formula & symmetry & theory & net magnetic moment μ [μB/atom] \\
\hline
Ga5Ni2Sc5 & C2/m & r²SCAN & 0.00 \\